Crystal	Symmetry	Case	Functional	Remark	Result
Ir(CO)* → Ir* + CO* on the Ir(100) surface	-	-	r2SCAN+rVV10//rev-vdW-DF2	the same calculation in rev-vdW-DF2 missed its lab check	activation barrier from the adsorbed reactant 0.48 eV
amorphous Y2Si2O7	-	reaction Si-O + HF → Si-F + H-O of one molecule with one Si-O bond, at one 1.61 Å bond picked for a low transition state, with the attacked Si bonded to 4 O, and the leaving O to 1 Si and 2 Y at angles of 88° and 141° to the bond, in the product	r2SCAN+rVV10	a learned potential made the glass; other bonds change too; the molecule splits at another bond first; the attacked bond doesn't fully break	distance from the attacked Si to the leaving O 1.75 Å; distance from the attacked Si to the molecule's F 1.86 Å; distance from the molecule's F to the transferred H 2.22 Å; distance from the leaving O to the transferred H 0.99 Å
ScAl3	Pm-3m	calcium diffusion by exchange with a vacancy, on Al's site, paired with a vacancy of Al	RPBE on r2SCAN geometries	the same calculation in r2SCAN missed its lab check	activation energy of diffusion at a fixed vacancy concentration 0.86 eV
P42/nmc-phase Hf0.5Zr0.5O2(100) slab between two Ta-terminated TaN(111) contacts held at the same potential	-	8 cation planes thick, ordered alloy, clamped to the polar phase's lattice, pseudocubic indices, fourfold axis in the plane along the polar phase's long axis, rock-salt TaN strained to fit the film, abrupt single-domain model	PBEsol on r2SCAN+rVV10 geometries	not checked against measurements; some inner layers became distorted; an electrode reconstructed; an electrode reconstructed in the reference capacitor	energy relative to the same capacitor with a polar film 18 meV per formula unit
a shorted capacitor of wurtzite Al0.86B0.14N (0001) between Si-ended CoSi2(111) electrodes	-	8 cation planes thick, ordered alloy with zigzag chains of the rarer cation, fluorite-type CoSi2 strained to fit the film, abrupt single-domain model	PBEsol with a finer k-mesh on r2SCAN+rVV10 geometries	the same calculation in r2SCAN+rVV10 missed its lab check; the electrode is strained by up to 7.1%; an electrode reconstructed; includes any change in the interface's bonding	change in the electron barrier on polarization switching (pointing away from the electrode minus toward it) -0.24 eV
NiCl2 on the Ni/Si-terminated (111) surface of NiSi at an initial N(CH3)2 coverage of 3.5 nm⁻²	-	1.16 nm² cell	r2SCAN+rVV10//rev-vdW-DF2	the same calculation in rev-vdW-DF2 missed its lab check on clean surfaces; the layer rearranges into a higher form than its reference, and a lower one may exist; it may split as it lands	adsorption energy (negative if bound) -3.25 eV; change in adsorption energy from the clean surface (positive if weaker) 0.81 eV
In2O3 in the amorphous state	-	one H2 molecule, at one cell's bottleneck, in a ring of 4 In and 4 O atoms, centred 1.42 Å from the nearest atom of the undisturbed glass, closest contact H to O 1.79 Å	r2SCAN on r2SCAN+rVV10 geometries	not checked against measurements; a learned potential made the glass; for the intact gas, which may also react with the glass	barrier to permeation (highest point of the easiest path through the glass, relative to the free gas) 2.04 eV; barrier to diffusion (highest point of the easiest path through the glass, relative to the lowest site) 1.93 eV
three-coordinated Si defect (2 × Si, 1 × O neighbors) near the interface of Si(001) with HfSiO4	-	0.6 Å into the Si from interface 2, the lower (001) face of Si against HfSiO4, total charge 0, reaction: Si-F + H2O → Si-OH + HF	HSE06	one path at one site in one model; not checked against measurements	energy of the initial state relative to the neutral passivated site alone and H2O in the gas -0.48 eV; energy of the transition state relative to the neutral passivated site alone and H2O in the gas 1.45 eV; energy of the final state relative to the neutral passivated site alone and H2O in the gas 0.41 eV
m-HfO2(010) clad between Pt(111) electrode layers	-	Hf atom (bonded to 7 O at 2.03 to 2.57 Å; bonded to the added O; 2.9 Å into the monoclinic HfO2(010) from the electrode's outer plane) at interstitial O (1.9 Å into the monoclinic HfO2(010) from the electrode's outer plane) in a stack	LAK ΔSCF on r2SCAN geometries	atoms' shifts narrowly missed their lab check; one small model of the interface; the frozen core made Hf's shifts 21% too large in test molecules	core-level Hf 4f binding-energy shift (relative to the same atom without the defect) -0.19 eV
2H-MoSe2	P63/mmc	Pt on Mo's site	r2SCAN+rVV10 with HSE06 band edges	-	highest stable charge 1 e
hcp Ru (20-21)[1-210] symmetrical tilt grain boundary containing S	-	substituting for Ru, 1.39 solute atoms per nm²	LAK + Landauer transport	the same calculation in r2SCAN missed its lab check on pure metals' clean boundaries; may not be converged	specific resistance added to the clean boundary's 0.064 fΩ m²; specific resistance 0.530 fΩ m²; mean electron reflection probability 44.4 %; Landauer conductance per area 0.8378 ×10¹⁵ S/m²
amorphous gallium-zinc oxide (1:1 Ga:Zn)	-	O atom (bonded to 2 Ga and 1 Zn; 3.05 Å from the defect) at an O vacancy (charge +2; the missing O was bonded to 1 Ga and 2 Zn; nearest metals Ga at 2.3 Å, Zn at 2.4 Å, Zn at 2.9 Å, Ga at 2.9 Å and Ga at 3.1 Å)	r²SCAN	such values missed their lab check; a learned potential made the glass	quadrupole coupling C_Q of ¹⁷O 4.29 MHz; field-gradient asymmetry η 0.20
the gas-phase protolysis TaBr2I3 + HI → TaBrI4 + HBr	-	-	ωB97X-D3(BJ)	-	reaction entropy at 298 K and 1 bar 3.8 J/(mol K); zero-point contribution to the reaction enthalpy 1.3 kJ/mol
Si3H8* → SiH3SiH2SiH2* + H* on Si/Ti-terminated Ti5Si3(0001)	-	-	harmonic transition-state theory on rev-vdW-DF2	this method missed its lab check on barriers; the program warned about an electronic state; an adsorbate has partly split; it probably has a faster way to split	log10 of the backward rate constant in s⁻¹ (300 °C, per site at unit coverages) -5.5
O vacancy close to the GaN(1-100)/SiO2 interface	-	2.3 Å into the amorphous SiO2 from interface 1, at a site bonded to 2 Si	HSE06	one site in one model; a metastable level; this method missed its lab check	transition level above valence band of GaN (+2/+1) 1.90 eV; transition level below conduction band of GaN (+2/+1) 1.31 eV; transition level above valence band of amorphous SiO2 (+2/+1) 2.87 eV; transition level below conduction band of amorphous SiO2 (+2/+1) 4.61 eV; transition level above valence band of GaN (+1/0) 0.92 eV; transition level below conduction band of GaN (+1/0) 2.29 eV
Bi_Zr substitutional defect in amorphous Zr41Si11N48	-	mean over sites	RPBE on r2SCAN geometries	not checked against measurements; a learned potential made the glass; some hops end in hardly any well; other atoms move most in some hops; sites were chosen for an easy hop of the host's atom	barrier to hop into a neighbouring Zr vacancy 0.76 eV
reaction CHCHCHC* → C2H2* + CHC* on Si/Ti-terminated C54-TiSi2(131) (axes a < b < c)	-	-	rev-vdW-DF2	not checked against measurements	reaction energy (each species adsorbed separately) 0.53 eV
Ga2O3 in the amorphous state	-	O atom (bonded to 3 Ga; 3.42 Å from the defect) at an O vacancy holding one H (charge +1; as H on metal; the missing O was bonded to 3 Ga; nearest metals Ga at 2.0 Å, Ga at 2.0 Å, Ga at 2.2 Å, Ga at 3.1 Å and Ga at 3.3 Å)	r²SCAN	not checked against measurements; a learned potential made the glass; without the cell's charged background, about 0.2 eV higher per unit of positive charge; with the core hole its sign may differ	initial-state O 1s binding-energy shift (relative to its element's mean in the defect-free film) 0.07 eV; initial-state O 1s binding-energy shift (relative to the same atom without the defect) 0.23 eV
lone Ni adatom at a step of Ta(110) whose edge runs along a close-packed row	-	-	PBEsol	the same calculation in r2SCAN+rVV10 missed its lab check on barriers	hopping barrier on the upper terrace 0.520 eV; hopping barrier along the step's foot 0.512 eV; barrier for descending the step by a hop, from its upper edge 1.181 eV; Ehrlich-Schwoebel barrier by a hop (descent saddle less terrace saddle) 0.763 eV; barrier for descending the step by exchange, from its upper edge 0.801 eV; Ehrlich-Schwoebel barrier by exchange (descent saddle less terrace saddle) 0.383 eV
gas-phase ion-pair formation e⁻ + Hf(OMe)4(NMe3) → Hf(OMe)4⁻ + NMe3⁺ + e⁻	-	-	B2GP-PLYP-D3(BJ)//ωB97X-D3(BJ)	not checked against measurements	thermochemical threshold energy at 0 K 9.37 eV
initially clean InP(110) after adsorption of 2.7 Br atoms per nm²	-	removal of one surface atom as PBr3(g), 1.47 nm² cell	HSE06//r2SCAN+rVV10	not checked against measurements; a rebuilt layer, which a real surface needn't reach; an upper bound	removal energy (at the easiest site found, with any ligands taken from the surface) 4.03 eV
Si nitride Si-N scission by H3PO4 (Si(NHSiH3)2(NH2)-NH2 cluster, aqueous phase)	-	3 further explicit waters, etchant at 1 mol/L, associative path	LC-ωPBE-D3(BJ)/SMD//B3LYP-D4	this method missed its lab check; rough, as its top isn't a saddle; ωB97M-V's Si-N barriers are far below those from measured etch rates	Gibbs energy barrier at 25 °C (largest rise from the reactants or any minimum reached first) 19.6 kJ/mol; log10 of the Eyring rate per bond in s⁻¹ (25 °C, 1 mol/L of etchant) 9.4
gas-phase reaction of Rh(hfac)(CO)2 with CH3OH to give RhH(CH3O)(hfac)(CO)2	-	hfac: hexafluoroacetylacetonate	transition-state theory with Eckart tunneling on ωB97M-V//ωB97X-D3(BJ)	this method missed its lab check on rates; may be far slower at low pressure	log10 of the rate constant in cm³ molecule⁻¹ s⁻¹ (100 °C, high-pressure limit) -38.5; log10 of the rate constant in cm³ molecule⁻¹ s⁻¹ (200 °C, high-pressure limit) -33.4; log10 of the rate constant in cm³ molecule⁻¹ s⁻¹ (300 °C, high-pressure limit) -30.1; log10 of the rate constant in cm³ molecule⁻¹ s⁻¹ (400 °C, high-pressure limit) -27.7
aqueous cleavage of the Ga-O bond of Ga(OH)2(H2O)-OSn(OH)3 (a cluster model of an oxide of In, Ga, Zn or Sn, such as IGZO or ITO) by HF2⁻	-	3 further explicit waters, etchant at 1 mol/L, a path on which the metal first binds the new group	ωB97M-V/SMD//B3LYP-D4	this method missed its lab check; includes the metal's uptake of water; the metal may hold too few waters; forms with a further bridge, which can be much lower, were left out	electronic energy of the first intermediate relative to the separated reactants (with the bond whole and a new group other than water on the metal) -171.6 kJ/mol; electronic energy of the second transition state relative to the separated reactants (Ga-F forms and H transfer) -163.4 kJ/mol; electronic energy of the second intermediate relative to the separated reactants (with the bond whole and a new group other than water on the metal) -197.4 kJ/mol; electronic energy of the third transition state relative to the separated reactants (Ga-O breaks) -162.1 kJ/mol
amorphous In-Zn oxide (In:Zn = 1:5)	-	metal atom (of those within 4 Å) whose 1s level changes most at interstitial H (charge +1)	r²SCAN	such values missed their lab check; a learned potential made the glass; some sites include a lasting rearrangement of the glass	size of the quadrupole coupling C_Q of ⁶⁷Zn (mean over 25 sites where that is Zn) 25.4 MHz; size of the quadrupole coupling C_Q of ⁶⁷Zn (lowest of 25 sites where that is Zn) 11.3 MHz; size of the quadrupole coupling C_Q of ⁶⁷Zn (highest of 25 sites where that is Zn) 58.0 MHz; scatter (1σ) of the size of the quadrupole coupling C_Q of ⁶⁷Zn (over 25 sites where that is Zn) 14.2 MHz; size of the quadrupole coupling C_Q of ⁶⁷Zn (mean over the 3 sites where it's bonded to 3 O) 54.8 MHz; size of the quadrupole coupling C_Q of ⁶⁷Zn (mean over the 21 sites where it's bonded to 4 O) 21.1 MHz
α-quartz SiO2	P3221	P on Si's site next to Zr on Si's site, charge 0, spin 1/2, about C1 symmetry, nucleus: Zr with 5 O at 1.92 to 2.76 Å, part of the defect, 3.15 Å from the atom with the most spin	r2SCAN on HSE06 geometries	this charge is never the stable one	quadrupole coupling eQVzz/h of ⁹¹Zr 44.7 MHz; net spin on the atom (in its Voronoi cell) 0.002 electrons
the reaction Si2H6* → SiH3SiH2* + H* on Ru/Si-terminated CsCl-type RuSi(110) precovered with 3.1 PF3 per nm²	-	0.97 nm² cell	RPBE//rev-vdW-DF2	an adsorbate has partly split	reverse activation barrier from the separately adsorbed products 0.88 eV
the reaction Ni(CO)4* → Ni(CO)3* + CO* on Si-terminated NiSi2(111) precovered with 2.6 N(CH3)2 per nm²	-	1.15 nm² cell	r2SCAN+rVV10//rev-vdW-DF2	the same calculation in rev-vdW-DF2 missed its lab check on clean surfaces' barriers; an adsorbed state may be short-lived	activation barrier from the adsorbed reactant 0.90 eV
isolated slab with 6 metal-atom layers built from bulk ferroelectric Pca21 Hf0.5Zr0.5O2 in the (100) orientation	-	polar axis c, Hf and Zr in alternate planes, 1×2 cell, bare, doped with 2 In for Hf and 1 O vacancy per 51 Å² cell, dopants in the outermost cation layer at the face with the lower vacuum level before doping	r2SCAN on r2SCAN+rVV10 geometries	the same calculation in r2SCAN+rVV10 missed its lab check; the doped film is only metastable; the doped film is only metastable with the dopants in the middle; includes a rearrangement of a face with the dopants in the middle	segregation energy from the film's middle (negative if favorable) -0.584 eV per In
perovskite cell of 8 SrTiO3 units with co-substitution of 6 Sr by Nd and 6 Ti by Al	-	one quasi-random cell, stress-free, space group Amm2, pseudocubic axes a ≤ b ≤ c, single domain at 0 K and fixed strain	LDA	the same calculation in r2SCAN+rVV10 missed its lab check; omits the quantum motion that keeps real SrTiO3 non-polar	mean static permittivity 27.8; static permittivity along a 29.9; static permittivity along b 26.8; static permittivity along c 26.8
amorphous TeO2	-	reaction Te-O + H2O → Te-OH + H-O of one molecule with one Te-O bond, at one 1.86 Å bond picked as typical, with the attacked Te bonded to 4 O, and the leaving O to 2 Te at an angle of 156° to the bond	rev-vdW-DF2 on r2SCAN+rVV10 geometries	the same calculation in r2SCAN+rVV10 missed its lab check on reaction energies; a learned potential made the glass	reaction energy (from the free gas and the empty glass, negative if favourable) 0.23 eV
H elimination from adsorbed AlH(CH3)2 to adsorbed Al(CH3)2 on Al-terminated RuAl(100) carrying 2.5 EtCp/nm²	-	1.61 nm² cell	RPBE//rev-vdW-DF2	this method puts whole depositions too far uphill; the layer rearranges into a higher form than its reference, and a lower one may exist; an adsorbed state may be short-lived; the search may have missed a lower arrangement of the layer	reaction energy (each species adsorbed separately) 1.47 eV